Computed values

Formula & Space group & Case & Theory & Remark & Result \\
\hline
α-quartz GeO₂ & - & pair made of F at the O position and Hf at the Ge position, q = 0, S = 1/2, approximately C1 symmetry & PBEsol on HSE06 geometries & this charge is never the stable one & sum of F atomic spin populations 0.11 electrons; sum of Ge atomic spin populations 0.43 electrons; sum of Hf atomic spin populations 0.05 electrons; sum of O atomic spin populations 0.41 electrons \\
HfZrO₄ & #7 & pair made of F at the O position and Si at the Hf position, polar orthorhombic polymorph, (001) planes occupied alternately by hafnium and zirconium, net charge 0, electron spin 1/2, at the oxygen position averaging 2.11 Å from 2 Hf and 1 Zr, symmetry close to C1 & r²SCAN on HSE06 geometries & this charge is never the stable one & sum of F atomic spin populations 0.04 electrons; sum of Hf atomic spin populations 0.02 electrons; sum of O atomic spin populations 0.30 electrons; sum of Si atomic spin populations 0.59 electrons; sum of Zr atomic spin populations 0.04 electrons \\
ZrSiO₄ & #141 & pair made of F at the O position and P at the Si position, q = -1, S = 1/2, approximately C1 symmetry & r²SCAN on HSE06 geometries & this charge is never the stable one & sum of F atomic spin populations 0.06 electrons; sum of O atomic spin populations 0.21 electrons; sum of P atomic spin populations 0.04 electrons; sum of Si atomic spin populations 0.02 electrons; sum of Zr atomic spin populations 0.68 electrons \\
baddeleyite (ZrO₂) & - & pair made of Nb at the Zr position and F in an interstitial position, -2 charge state, S = 1, near-C1 symmetry & r²SCAN on HSE06 geometries & - & sum of F atomic spin populations 0.01 electrons; sum of Nb atomic spin populations 1.39 electrons; sum of O atomic spin populations 0.42 electrons; sum of Zr atomic spin populations 0.19 electrons \\
m-HfO₂ & - & pair made of F at the O position and La at the Hf position, q = -1, S = 1/2, 3-fold coordinated O site with a mean Hf–O distance of 2.08 Å, approximate C1 symmetry & r²SCAN on HSE06 geometries & this charge is never the stable one & sum of F atomic spin populations 0.01 electrons; sum of Hf atomic spin populations 0.64 electrons; sum of La atomic spin populations 0.00 electrons; sum of O atomic spin populations 0.35 electrons \\